Computed values

Ca2AgGaF8 (Cmmm, no. 65) by HSE06 hybrid DFT => ε_inf 2.13, n 1.46, birefringence 0.031, normal-incidence reflectivity from ε∞ 0.035, high-frequency polarizability α∞ 11.5 Å³ per formula unit